Calculated properties

Al3Mo2Cu (P4/mmm, #123) / PBEsol+DMFT / largest paramagnetic-state d-shell local moment at long times 0.097 μB / maximum short-time (τ = 0) d-shell moment 1.735 μB / m*/m_band 1.066
Fe4PtAl2 (R-3m, #166), at 2 GPa / PBEsol+DMFT / largest paramagnetic-state d-shell local moment at long times 1.965 μB / maximum short-time (τ = 0) d-shell moment 2.413 μB
MgLa2FeO6 (C2/m, #12), at 6 GPa / PBEsol+DMFT / largest paramagnetic-state d-shell local moment at long times 2.066 μB / maximum short-time (τ = 0) d-shell moment 2.353 μB
ZnTi2O4 (Fd-3m), +1% biaxial strain in the (111) plane / PBEsol+DMFT / largest paramagnetic-state d-shell local moment at long times 0.426 μB / maximum short-time (τ = 0) d-shell moment 1.358 μB / m*/m_band 1.734
FeNi5 (C2/m, #12) / PBEsol+DMFT / largest paramagnetic-state d-shell local moment at long times 2.403 μB / maximum short-time (τ = 0) d-shell moment 2.683 μB
Ru3Ga (Fm-3m, #225), keeping the Co3Ga lattice / PBEsol+DMFT / largest paramagnetic-state d-shell local moment at long times 0.491 μB / maximum short-time (τ = 0) d-shell moment 1.615 μB / m*/m_band 1.487
RuMn2Al3 (P4/mmm) / PBEsol+DMFT / largest paramagnetic-state d-shell local moment at long times 2.254 μB / maximum short-time (τ = 0) d-shell moment 2.748 μB
Ti2Mn2Ir2GaAl (P-4m2, #115) / PBEsol+DMFT / largest paramagnetic-state d-shell local moment at long times 1.226 μB / maximum short-time (τ = 0) d-shell moment 2.196 μB / m*/m_band 2.021